formula & space group & method & energy of formation [eV/atom] \\
\hline
ordered Sr₀.₅Ca₀.₅CrO₄ & I4̄m2 & SCAN+rVV10 & -2.5 \\